Ni3Ga (space group Pm-3m, no. 221) was studied in PBEsol, where its density of states within about 0.2 eV of the Fermi energy equals 0.915 states/eV per atom, its mean carrier speed at the Fermi energy equals 2.356 10⁵ m/s, its spin polarisation near the Fermi level equals -41.18 % and its maximum local spin moment equals 0.281 μ_B. FeCoPtNi (space group Pmmm, no. 47) was studied in RPBE, where its density of states within about 0.2 eV of the Fermi energy equals 0.761 states/eV per atom, its mean carrier speed at the Fermi energy equals 3.533 10⁵ m/s, its spin polarisation near the Fermi level equals -57.30 % and its maximum local spin moment equals 3.032 μ_B. Heusler TiCo2Sn (space group Fm-3m) was studied in r²SCAN (remark: doubtful), where its density of states within about 0.2 eV of the Fermi energy equals 0.209 states/eV per atom and its spin polarisation near the Fermi level equals 99.02 %. HfZr3WC5 (space group R3m, no. 160) was studied in PBEsol, where its density of states within about 0.2 eV of the Fermi energy equals 0.234 states/eV per atom. InGa2Bi3 (space group P3m1) was studied in PBEsol+D3, where its density of states within about 0.2 eV of the Fermi energy equals 0.112 states/eV per atom. Within PW91, Fe2Co3Au3 (space group Pmmm) (at 16 GPa) is found to have a density of states within about 0.2 eV of the Fermi energy of 0.760 states/eV per atom, a spin polarisation near the Fermi level of -62.55 % and a maximum local spin moment of 2.912 μ_B. Within SCAN, Sn2GeC (space group Pmm2) (remark: doubtful) is found to have a density of states within about 0.2 eV of the Fermi energy of 0.295 states/eV per atom and a mean carrier speed at the Fermi energy of 7.634 10⁵ m/s. Sc2MnSiN4 (space group P-6m2, no. 187) was studied in PBEsol, where its density of states within about 0.2 eV of the Fermi energy equals 0.253 states/eV per atom, its spin polarisation near the Fermi level equals -37.82 % and its maximum local spin moment equals 3.253 μ_B.